Computed values

compound  symmetry  system  theory  largest spin moment on one atom [μB]
Ba$_{2}$CoB$_{2}$O$_{6}$  No. 166  under biaxial strain of +2.4% in the (0001) plane  HSEsol  2.740